Simulation summary

Q: What does HSE06 ΔSCF on r2SCAN+rVV10 geometries give for an F atom (bonded to 2 Zr of the surface) of reacted XeF2 (split into Xe (on Zr) and 2 × F (on Zr)) on clean (-111) face of ZrO2 in the monoclinic phase (adsorbed at a surface density of 0.75 × 10¹⁴ per cm²) (remark: not checked against measurements; other products may be lower)?
A: The core-level F 1s binding-energy shift (relative to F bonded to Xe in gaseous XeF2) is -1.37 eV.

Q: What does PBE0-D3(BJ) give for gaseous Co(acnac)3 (acnac: 4-methylamino-3-penten-2-onato)?
A: The shortest Co-N distance (centre to ligand) is 1.930 Å, the longest Co-N distance (centre to ligand) is 1.941 Å, the shortest Co-O distance (centre to ligand) is 1.882 Å, the longest Co-O distance (centre to ligand) is 1.892 Å, the intrinsic atomic orbital charge on the central Co is 1.26 e and the Bader charge on the central Co is 1.45 e.

Task: estimate the CCSD(T)//ωB97X-D3(BJ) result for gaseous Ti(NMe2) (name: (dimethylamido)titanium) (remark: not checked against measurements).
Answer: anion vertical detachment energy 0.88 eV

Task: estimate the HSE06 + Boltzmann transport with a constant relaxation time result for RhSn2 [Cmce] (r2SCAN structure, axes b < c < a) (remark: the same calculation in r2SCAN missed its lab check on Hall coefficients for a constant mean free path; so anisotropic that a polycrystal's value can lie far from the mean).
Answer: ordinary weak-field Hall coefficient at 295 K (negative if electron-like) (field along a) -2.54 ×10⁻¹⁰ m³/C, ordinary weak-field Hall coefficient at 295 K (negative if electron-like) (field along b) 7.11 ×10⁻¹⁰ m³/C, ordinary weak-field Hall coefficient at 295 K (negative if electron-like) (field along c) 5.07 ×10⁻¹⁰ m³/C and ordinary weak-field Hall coefficient at 295 K (negative if electron-like) (averaged over directions) 3.21 ×10⁻¹⁰ m³/C

Q: What does B3LYP-D4/C-PCM give for the intermediate in the aqueous cleavage of the Si-C bond of SiF3-CH2SiH3 (a cluster model of SiC or SiCO) by OH⁻ (3 further explicit waters, etchant at 1 mol/L, associative path; at this point: adduct)?
A: The Si-C distance (bond to the leaving group) is 1.869 Å, the Si-O distance (new bond) is 1.688 Å and the angle between the new bond and the bond to the leaving group is 123 degrees.

Task: estimate the r²SCAN result for an O atom (bonded to 1 Ga and 2 Zn; 3.03 Å from the defect) at an O vacancy holding one H (charge -1; as H on metal; the missing O was bonded to 2 In and 1 Ga; nearest metals Ga at 1.5 Å, In at 1.8 Å, In at 2.3 Å, Zn at 3.1 Å and Zn at 3.2 Å) in amorphous InGaZnO4 (cooled at 3 K/ps) (remark: such values missed their lab check; a learned potential made the glass; it may ionize in a larger cell; metals trap two of the electrons, and in HSE06 such forms are almost never as stable as charge +1).
Answer: quadrupole coupling C_Q of ¹⁷O 5.39 MHz and field-gradient asymmetry η 0.51

Q: What does a mean-field microkinetic model on optB88-vdW//rev-vdW-DF2 (worse than guessing on published processes) give for thermal ALD of RuAl on Al-terminated RuAl(100) from Ru(Me-amd)2(CO)2, then Al(CH3CH(CH2)CH3)3 (doses: 10 Pa for 2 s then 100 Pa for 10 s, with 5 s purges, Me-amd: N,N'-dimethylacetamidinate) (remark: this model missed its lab check; depends on steps whose barriers are unknown; growth from the precursor alone may be false; the precursor already loosens a ligand as it lands; the model has no sink for the precursor's carbon, so any that stays limits growth; unlimited, CVD-like growth from an endless supply of gas, off the film's composition, with solid C favoured; the co-reactant alone keeps depositing its own metal)?
A: The net Al growth per cycle (400 °C) is 1.8e+06 atoms/nm² and the net Ru growth per cycle (400 °C) is 0.48 atoms/nm².

Q: What does r2SCAN+rVV10//rev-vdW-DF2 give for O2 adsorbed on Ru(10-15) precovered with 8.9 O per nm² (1.35 nm² cell) (remark: the same calculation in rev-vdW-DF2 missed its lab check on clean surfaces; the layer rearranges into a higher form than its reference, and a lower one may exist; the search may have missed a lower arrangement of the layer)?
A: The adsorption energy (negative if bound) is -1.78 eV.

Q: What does r2SCAN-D4//PBE0-D3(BJ) give for the gas-phase reaction Ag(Me-amd) → Ag + Me-amd (Me-amd: N,N'-dimethylacetamidinato) (remark: not checked against measurements)?
A: The bond dissociation enthalpy at 298 K is 175.0 kJ/mol.

Task: estimate the binary-encounter-Bethe (BEB) theory on Hartree-Fock orbitals with an ωB97M-V threshold result for gaseous Ga(SiH3)2 (name: bis(silyl)gallium) (remark: not checked against measurements).
Answer: total electron-impact ionization cross section at 50 eV 12.5 Å², total electron-impact ionization cross section at 70 eV 12.5 Å², total electron-impact ionization cross section at 100 eV 11.5 Å², total electron-impact ionization cross section at 200 eV 8.63 Å², total electron-impact ionization cross section at 500 eV 4.96 Å² and total electron-impact ionization cross section at 1000 eV 3.03 Å²

Task: estimate the r2SCAN-D4//ωB97X-D3(BJ) result for the gas-phase dissociative electron attachment e⁻ + TiCl3(NHMe) → TiCl2(NHMe)⁻ + Cl (remark: not checked against measurements).
Answer: thermochemical threshold energy at 0 K 3.38 eV

Task: estimate the ωB97X-D3(BJ) result for gaseous Sn(OtBu)3⁺ (singlet, cation of: tris(tert-butoxo)tin).
Answer: zero-point energy 10.328 eV

Task: estimate the PBEsol + Landauer transport result for the fcc Rh(111) / 4 atomic planes of fcc Al(111) / fcc Rh(111) junction (bottom to top, strain up to 3.2%, close-packed rows parallel, leads aligned) (remark: the same calculation in r2SCAN missed its lab check on sharp joins of pure metals; an idealized interface).
Answer: specific resistance 0.928 fΩ m², mean electron reflection probability 66.8 % and Landauer conductance per area 0.7200 ×10¹⁵ S/m²

Task: estimate the scalar-relativistic r2SCAN result for a pair of neutral Hf and W atoms in vacuum (lowest unrestricted SCF solution located) (remark: spin-contaminated, so the true ground state's may differ).
Answer: net number of unpaired spins (0.5 Å apart) 0.00 and net number of unpaired spins (2 Å apart) 2

Q: What does PBE0-D3(BJ)/SMD//B3LYP-D4 give for the aqueous cleavage of the Si-N bond of SiF3-NHSiH3 (a cluster model of silicon nitride) by NH2O⁻ (3 further explicit waters, etchant at 1 mol/L, an alternative to the lowest path found, associative path) (remark: this method missed its lab check; rough, as a constrained structure stands in for a saddle; ωB97M-V's Si-N barriers are far below those from measured etch rates)?
A: The Gibbs energy barrier at 25 °C (largest rise from the reactants or any minimum reached first) is 43.5 kJ/mol.

Task: estimate the HSE result for V_O + S near the interface of a-Al2O3 on a-InGaZnO4 (distance from interface 1 into the amorphous InGaZnO4: 2.4 Å) (remark: one site in one model).
Answer: net spin moment (charge state +1) 1 μB, length of the S atom's shortest bond, to Zn (charge state +1) 2.267 Å, intrinsic atomic orbital (IAO) charge of the S atom (charge state +1) -0.26 e and largest Hirshfeld spin of one atom, on S (charge state +1) 0.60 μB

Task: estimate the PBE0-D3(BJ)/SMD//B3LYP-D4 with 12 explicit outer waters result for the exchange reaction H2O2 + [Ta(O2)2(OH)2(H2O)]⁻ ⇌ H2O + [Ta(O2)3(H2O)2]⁻ in aq. solution (ligand, in any protonation state: peroxide) (remark: not checked against measurements, and ωB97M-V/SMD's mean absolute error on binding constants is 1.8 log units).
Answer: log10 of the equilibrium constant at 25 °C 4.1

Task: estimate the r2SCAN+rVV10 result for a surface Cu atom (bonded to 9 Cu, and to P of the adsorbate; 0.1 Å above the adsorbate-free surface's top heavy atom) beside intact adsorbed PH3 on bare Cu(111) surface (adsorbed at a surface density of 1.14 × 10¹⁴ per cm²).
Answer: shortest bond length Cu-Cu 2.54 Å, longest bond length Cu-Cu 2.56 Å and bond length Cu-P (to the adsorbate) 2.22 Å

Task: estimate the a collision-limit estimate on CCSD(T)//PBE0-D3(BJ) result for the gas-phase reaction WF6(NH2Me) → WF6 + MeNH2 (remark: not checked against measurements; at the collision or kT/h limit).
Answer: log10 of an upper bound on the high-pressure rate constant in s⁻¹ (400 °C) 13.1

Task: estimate the B3LYP-D4/C-PCM result for the aqueous cleavage of the W-O bond of WO2(OH)-OWO2OH (a cluster model of WO3) by water (helped by NH3) (3 further explicit waters, etchant at 1 mol/L, hydrolysis) (remark: this method missed its lab check; the metal has fewer neighbors than in many solids, so may react far more easily than its film; the metal may hold too few waters; ωB97M-V's barriers on metals are below measured ones; forms with a further bridge, which can be much lower, were left out).
Answer: Gibbs energy rise at 25 °C (between the two points that set ωB97M-V's barrier) 40.5 kJ/mol

Q: What does PBE0-D3(BJ)/SMD//B3LYP-D4 with 12 explicit outer waters give for the aqueous half-reaction [MoO2F4]²⁻ + e⁻ ⇌ [MoO2F4]³⁻ (remark: the method's mean absolute error on like measurements is 0.19 V)?
A: The standard reduction potential vs SHE is -0.42 V.

Q: What does r²SCAN give for an O atom (bonded to 3 In and 1 Ga at 1.86 to 2.60 Å) in amorphous In-Ga-Zn oxide (In:Ga:Zn = 3:1:1) (defect-free, quenched sample 3) (remark: such values missed their lab check; a learned potential made the glass)?
A: The quadrupole coupling C_Q of ¹⁷O is -3.72 MHz and the field-gradient asymmetry η is 0.83.

Q: What does scalar-relativistic LDA give for a system of two uncharged Mn atoms in free space (lowest unrestricted SCF solution located) (remark: unlike r2SCAN's)?
A: The net number of unpaired spins (1.6 Å apart) is 2 and the net number of unpaired spins (2.2 Å apart) is 8.

Task: estimate the HSE result for an N vacancy with added H near the interface of pseudomorphic Al0.25Ga0.75N on GaN(0001) (1.6 Å into the GaN from interface 1, the Ga face, (0001), of GaN against Al0.25Ga0.75N) (remark: one site in one model; shallow levels aren't counted; the passivant doesn't stay bonded at the defect).
Answer: stable charge with the Fermi level at the VBM of GaN 2 e and stable charge with the Fermi level at the CBM of GaN 0.00 e